DFT results

According to PET-MAD (on structures that it relaxed, not DFT), the (001) surface of ScNi3Ru3P4 (Pm) has an E_a(CO(g) dissociative adsorption, MLIP//MLIP) of 0.60 eV and a dissociation barrier of adsorbed CO (MLIP, on MLIP-relaxed structures) of 2.58 eV.